Q: What does r²SCAN give for CuCN2 (space group Cmcm) (remark: doubtful: a missing or small moment may come from starting with too little spin, or none)?
A: The formation energy is 0.31 eV/atom.

Task: estimate the PBEsol result for In$_6$AlSb$_7$ (space group I-4m2).
Answer: formation energy -0.07 eV/atom

Task: estimate the HSE06 result for LaFe$_2$Al (space group R-3m) (remark: doubtful).
Answer: formation energy -0.02 eV/atom

Q: What does HSE06 give for ZrMo$_2$N (space group P4/nmm) (remark: doubtful: it includes the strain energy of another functional's geometry)?
A: The formation energy is -0.90 eV/atom.

Task: estimate the HSE06 result for B$_6$Sb$_5$P (space group P31m) (remark: doubtful: it includes the strain energy of another functional's geometry).
Answer: formation energy 0.21 eV/atom

Task: estimate the PET-MAD-S 1.6 (machine-learned potential) result for ordered InP$_{0.4}$Sb$_{0.6}$ (space group R3m).
Answer: formation energy -0.24 eV/atom

Task: estimate the LDA result for In$_6$P$_5$As (space group P-4m2) (remark: doubtful: it includes the strain energy of another functional's geometry).
Answer: formation energy -0.21 eV/atom

Q: What does PET-OMat-S (machine-learned potential) give for Cu$_4$Al$_3$ (space group Immm)?
A: The formation energy is -0.17 eV/atom.

Task: estimate the r²SCAN result for BaSn$_2$F$_6$ (space group Immm).
Answer: formation energy -2.90 eV/atom

Task: estimate the OFR2 result for Na$_2$AlGaS$_4$ (space group I-4).
Answer: formation energy -1.18 eV/atom

Task: estimate the OFR2 result for TiNi$_2$Si (space group Fm-3m).
Answer: formation energy -0.63 eV/atom

Task: estimate the r2SCAN+SOC result for TaTi$_2$W$_3$ (space group Amm2).
Answer: formation energy -0.01 eV/atom

Task: estimate the r²SCAN result for Ba$_3$Lu$_2$O$_6$ (space group I4/mmm).
Answer: formation energy -3.28 eV/atom

Task: estimate the HSE06 result for In$_3$AlNSb$_3$ (space group Cm).
Answer: formation energy -0.05 eV/atom

Q: What does GAM give for PbSnSTe (space group P2/m)?
A: The formation energy is -0.27 eV/atom.

Q: What does RPA@r2SCAN give for HfSiC$_2$ (space group P6$_3$mc)?
A: The formation energy is -0.11 eV/atom.

Task: estimate the r2SCAN-L result for Hf2CoPdGe2 (space group P3m1).
Answer: formation energy -0.61 eV/atom

Task: estimate the r2SCAN+rVV10 result for MgPt$_5$P (space group P4/mmm).
Answer: formation energy -0.64 eV/atom

Task: estimate the r2SCAN+rVV10 result for Ti$_2$Sn$_3$S$_4$Se$_6$ (space group P3m1).
Answer: formation energy -0.84 eV/atom

Q: What does rSCAN give for D022 MoNi$_3$?
A: The formation energy is -0.04 eV/atom.

Task: estimate the MACE-MPA-0 (machine-learned potential) result for Zn$_2$SnO$_4$ (space group Imma).
Answer: formation energy -1.53 eV/atom

Task: estimate the optB88-vdW result for CaF2-type CoSi$_2$.
Answer: formation energy -0.37 eV/atom
When it is measured, the formation enthalpy is -102.9 kJ/mol.

Task: estimate the PBEsol result for CaCo$_2$O$_6$ (space group P-31m).
Answer: formation energy -1.35 eV/atom

Task: estimate the SevenNet-l3i5 (machine-learned potential) result for KBa2BiO5 (space group Immm).
Answer: formation energy -1.86 eV/atom

Q: What does r²SCAN give for 2-MnP$_4$ (space group P-1)?
A: The formation energy is -0.35 eV/atom.

Task: estimate the r²SCAN result for BaVPO$_6$ (space group P312).
Answer: formation energy -2.59 eV/atom

Task: estimate the vdW-DF-cx result for ordered ZrSe$_{1.5}$Te$_{0.5}$ (space group P3m1).
Answer: formation energy -1.24 eV/atom

Q: What does r²SCAN give for Hf$_2$Ti$_2$CN$_3$ (space group Pmmm)?
A: The formation energy is -1.79 eV/atom.

Task: estimate the PET-MAD-S 1.6+D3(BJ) (machine-learned potential) result for NaYLuF7 (space group Amm2).
Answer: formation energy -4.09 eV/atom

Task: estimate the MACE-MPA-0 (machine-learned potential) result for W$_2$IrRh (space group I4/mmm).
Answer: formation energy -0.23 eV/atom

Q: What does r2SCAN+SOC give for ZrMo$_2$N$_3$ (space group P-6m2)?
A: The formation energy is -0.75 eV/atom.

Q: What does r2SCAN+rVV10+SOC give for Pt$_3$MoSe$_2$Te$_6$ (space group P3m1)?
A: The formation energy is -0.08 eV/atom.